Calculated properties

With a collision-limit estimate on ωB97M(2)//PBE0-D3(BJ), we obtain for the gas-phase reaction PCl2(OSiMe3) → PCl2 + OSiMe3 (remark: not checked against measurements) an upper-limit estimate of log10(k∞ / s⁻¹) at T = 200 °C of -28.3, an upper-limit estimate of log10(k∞ / s⁻¹) at T = 300 °C of -19.9 and an upper-limit estimate of log10(k∞ / s⁻¹) at T = 400 °C of -14.0.
Calculations on the gas-phase reaction ReCp(vtms)(CO)2 → ReCp(CO)2 + SiMe3(vinyl) (vtms: vinyltrimethylsilane) with a collision-limit estimate on r2SCAN-D4//PBE0-D3(BJ) (remark: not checked against measurements) yield an upper-limit estimate of log10(k∞ / s⁻¹) at T = 200 °C of -4.5, an upper-limit estimate of log10(k∞ / s⁻¹) at T = 300 °C of -0.1 and an upper-limit estimate of log10(k∞ / s⁻¹) at T = 400 °C of 2.9.
Calculations on the gas-phase reaction GaHEt2 → GaHEt + Et with a collision-limit estimate on ωB97M(2)//PBE0-D3(BJ) (remark: not checked against measurements) yield an upper-limit estimate of log10(k∞ / s⁻¹) at T = 200 °C of -13.2, an upper-limit estimate of log10(k∞ / s⁻¹) at T = 300 °C of -7.4 and an upper-limit estimate of log10(k∞ / s⁻¹) at T = 400 °C of -3.3.
Calculations on the gas-phase reaction WOCl4 → WOCl3 + Cl with a collision-limit estimate on CCSD(T)//PBE0-D3(BJ) (remark: not checked against measurements) yield an upper-limit estimate of log10(k∞ / s⁻¹) at T = 200 °C of -12.2, an upper-limit estimate of log10(k∞ / s⁻¹) at T = 300 °C of -7.0 and an upper-limit estimate of log10(k∞ / s⁻¹) at T = 400 °C of -3.3.
Calculations on the gas-phase reaction Ni(C5Me5)2 → Ni(C5Me5) + C5Me5 with a collision-limit estimate on ωB97M-V//PBE0-D3(BJ) (remark: not checked against measurements; a ground state's spin is unsure) yield an upper-limit estimate of log10(k∞ / s⁻¹) at T = 200 °C of -16.7, an upper-limit estimate of log10(k∞ / s⁻¹) at T = 300 °C of -9.9 and an upper-limit estimate of log10(k∞ / s⁻¹) at T = 400 °C of -5.2.
Calculations on the gas-phase reaction BHMe2 → BHMe + Me with a collision-limit estimate on ωB97M(2)//PBE0-D3(BJ) (remark: not checked against measurements) yield an upper-limit estimate of log10(k∞ / s⁻¹) at T = 200 °C of -30.5, an upper-limit estimate of log10(k∞ / s⁻¹) at T = 300 °C of -22.0 and an upper-limit estimate of log10(k∞ / s⁻¹) at T = 400 °C of -16.0.
Calculations on the gas-phase reaction In(guan) → In + guan (guan: N,N'-diisopropyl-2-dimethylamidoguanidinato) with a collision-limit estimate on ωB97M(2)//PBE0-D3(BJ) (remark: not checked against measurements; spin-orbit coupling is treated only roughly) yield an upper-limit estimate of log10(k∞ / s⁻¹) at T = 200 °C of -18.9, an upper-limit estimate of log10(k∞ / s⁻¹) at T = 300 °C of -12.6 and an upper-limit estimate of log10(k∞ / s⁻¹) at T = 400 °C of -8.2.
With a collision-limit estimate on CCSD(T)//PBE0-D3(BJ), we obtain for the gas-phase reaction Y(nPr)3 → Y(nPr)2 + nPr (remark: not checked against measurements) an upper-limit estimate of log10(k∞ / s⁻¹) at T = 200 °C of -10.6, an upper-limit estimate of log10(k∞ / s⁻¹) at T = 300 °C of -5.1 and an upper-limit estimate of log10(k∞ / s⁻¹) at T = 400 °C of -1.3.
With a collision-limit estimate on PBE0-D3(BJ), we obtain for the gas-phase reaction Ti(NMe2)(OiPr)3 → Ti(NMe2)(OiPr)2 + OiPr (remark: not checked against measurements) an upper-limit estimate of log10(k∞ / s⁻¹) at T = 200 °C of -23.3, an upper-limit estimate of log10(k∞ / s⁻¹) at T = 300 °C of -15.7 and an upper-limit estimate of log10(k∞ / s⁻¹) at T = 400 °C of -10.3.
Calculations on the gas-phase reaction Nb(SiMe3)F4 → NbF4 + SiMe3 with a collision-limit estimate on PBE0-D3(BJ) (remark: not checked against measurements) yield an upper-limit estimate of log10(k∞ / s⁻¹) at T = 200 °C of -2.0, an upper-limit estimate of log10(k∞ / s⁻¹) at T = 300 °C of 1.7 and an upper-limit estimate of log10(k∞ / s⁻¹) at T = 400 °C of 4.2.
Calculations on the gas-phase reaction ZnH(NHtBu) → ZnH + NHtBu with a collision-limit estimate on ωB97M(2)//PBE0-D3(BJ) (remark: not checked against measurements) yield an upper-limit estimate of log10(k∞ / s⁻¹) at T = 200 °C of -19.4, an upper-limit estimate of log10(k∞ / s⁻¹) at T = 300 °C of -12.9 and an upper-limit estimate of log10(k∞ / s⁻¹) at T = 400 °C of -8.3.
With a collision-limit estimate on ωB97M-V//PBE0-D3(BJ), we obtain for the gas-phase reaction [Y(OMe)3]2 → 2 Y(OMe)3 (remark: not checked against measurements) an upper-limit estimate of log10(k∞ / s⁻¹) at T = 200 °C of -6.4, an upper-limit estimate of log10(k∞ / s⁻¹) at T = 300 °C of -1.5 and an upper-limit estimate of log10(k∞ / s⁻¹) at T = 400 °C of 1.9.
Calculations on the gas-phase reaction [GaMeCl2]2 → 2 GaMeCl2 with a collision-limit estimate on r2SCAN-D4//PBE0-D3(BJ) (remark: not checked against measurements) yield an upper-limit estimate of log10(k∞ / s⁻¹) at T = 200 °C of 7.7, an upper-limit estimate of log10(k∞ / s⁻¹) at T = 300 °C of 9.7 and an upper-limit estimate of log10(k∞ / s⁻¹) at T = 400 °C of 11.1.
Calculations on the gas-phase reaction TeMe(vinyl) → TeMe + vinyl with a collision-limit estimate on PBE0-D3(BJ) (remark: not checked against measurements; spin-orbit coupling is treated only roughly) yield an upper-limit estimate of log10(k∞ / s⁻¹) at T = 200 °C of -9.9, an upper-limit estimate of log10(k∞ / s⁻¹) at T = 300 °C of -4.9 and an upper-limit estimate of log10(k∞ / s⁻¹) at T = 400 °C of -1.5.
With a collision-limit estimate on r2SCAN-D4//PBE0-D3(BJ), we obtain for the gas-phase reaction IrF2 → IrF + F (remark: not checked against measurements; spin-orbit coupling is treated only roughly) an upper-limit estimate of log10(k∞ / s⁻¹) at T = 200 °C of -38.9, an upper-limit estimate of log10(k∞ / s⁻¹) at T = 300 °C of -29.2 and an upper-limit estimate of log10(k∞ / s⁻¹) at T = 400 °C of -22.4.
With a collision-limit estimate on ωB97M(2)//PBE0-D3(BJ), we obtain for the gas-phase reaction CrCl3 → CrCl2 + Cl (remark: not checked against measurements) an upper-limit estimate of log10(k∞ / s⁻¹) at T = 200 °C of -15.7, an upper-limit estimate of log10(k∞ / s⁻¹) at T = 300 °C of -10.1 and an upper-limit estimate of log10(k∞ / s⁻¹) at T = 400 °C of -6.1.
Calculations on the gas-phase reaction InMe3(NH2Me) → InMe3 + MeNH2 with a collision-limit estimate on ωB97M(2)//PBE0-D3(BJ) (remark: not checked against measurements) yield an upper-limit estimate of log10(k∞ / s⁻¹) at T = 200 °C of 9.8, an upper-limit estimate of log10(k∞ / s⁻¹) at T = 300 °C of 11.2 and an upper-limit estimate of log10(k∞ / s⁻¹) at T = 400 °C of 12.2.
With a collision-limit estimate on ωB97M(2)//PBE0-D3(BJ), we obtain for the gas-phase reaction Cu(hfac)2(OH2) → Cu(hfac)2 + H2O (hfac: hexafluoroacetylacetonato) (remark: not checked against measurements) an upper-limit estimate of log10(k∞ / s⁻¹) at T = 200 °C of 12.1 and an upper-limit estimate of log10(k∞ / s⁻¹) at T = 300 °C of 12.8.
Calculations on the gas-phase reaction AlMe2Cl(PH3) → AlMe2Cl + PH3 with a collision-limit estimate on PBE0-D3(BJ) (remark: not checked against measurements) yield an upper-limit estimate of log10(k∞ / s⁻¹) at T = 200 °C of 11.1, an upper-limit estimate of log10(k∞ / s⁻¹) at T = 300 °C of 12.1 and an upper-limit estimate of log10(k∞ / s⁻¹) at T = 400 °C of 12.8.
With a collision-limit estimate on r2SCAN-D4//PBE0-D3(BJ), we obtain for the gas-phase reaction PH2Br → PH2 + Br (remark: not checked against measurements) an upper-limit estimate of log10(k∞ / s⁻¹) at T = 200 °C of -13.0, an upper-limit estimate of log10(k∞ / s⁻¹) at T = 300 °C of -7.9 and an upper-limit estimate of log10(k∞ / s⁻¹) at T = 400 °C of -4.3.
Calculations on the gas-phase reaction MoF5(NiPr2) → MoF5 + NiPr2 with a collision-limit estimate on ωB97M-V//PBE0-D3(BJ) (remark: not checked against measurements; unsure, as CCSD(T) disagrees) yield an upper-limit estimate of log10(k∞ / s⁻¹) at T = 200 °C of 1.7, an upper-limit estimate of log10(k∞ / s⁻¹) at T = 300 °C of 5.0 and an upper-limit estimate of log10(k∞ / s⁻¹) at T = 400 °C of 7.3.
Calculations on the gas-phase reaction V(nPr)Cl3 → VCl3 + nPr with a collision-limit estimate on r2SCAN-D4//PBE0-D3(BJ) (remark: not checked against measurements) yield an upper-limit estimate of log10(k∞ / s⁻¹) at T = 200 °C of -0.2, an upper-limit estimate of log10(k∞ / s⁻¹) at T = 300 °C of 3.2 and an upper-limit estimate of log10(k∞ / s⁻¹) at T = 400 °C of 5.6.
With a collision-limit estimate on PBE0-D3(BJ), we obtain for the gas-phase reaction YCp2(OiPr) → YCp2 + OiPr (remark: not checked against measurements) an upper-limit estimate of log10(k∞ / s⁻¹) at T = 200 °C of -32.3, an upper-limit estimate of log10(k∞ / s⁻¹) at T = 300 °C of -23.3 and an upper-limit estimate of log10(k∞ / s⁻¹) at T = 400 °C of -16.9.
With a collision-limit estimate on ωB97M-V//PBE0-D3(BJ), we obtain for the gas-phase reaction Fe(C6H6)(C4H6) → Fe(C6H6) + butadiene (C4H6: butadiene) (remark: not checked against measurements; the functionals disagree widely; spin-contaminated) an upper-limit estimate of log10(k∞ / s⁻¹) at T = 200 °C of -2.8, an upper-limit estimate of log10(k∞ / s⁻¹) at T = 300 °C of 1.2 and an upper-limit estimate of log10(k∞ / s⁻¹) at T = 400 °C of 4.0.